CaRuInGe₂ in Pbcm | DFT-r2SCAN | V/N: 21.7 Å³ per atom
P2N3Se in Cmc21, no spin | r²SCAN+rVV10 | V/N: 14.5 Å³ per atom
CaCu₂O₃ in C2/c | DFT-r2SCAN | V/N: 11.5 Å³ per atom
Mg₃BiAs₂P in C2/m | r²SCAN+rVV10 | V/N: 24.0 Å³ per atom